When C14H19ClO (space group P21/m) is calculated with r2SCAN+rVV10, the volume is 8.8 Å³ per atom.
When C2H8Cl2CuN4 (space group C2/c) is calculated with r2SCAN+rVV10, the nearest neighbours (N–H) is 1.03 Å, the nearest neighbours (C–H) is 1.09 Å, the nearest neighbours (N–N) is 1.14 Å, the nearest neighbours (Cu–N) is 1.99 Å and the nearest neighbours (Cu–Cl) is 2.25 Å.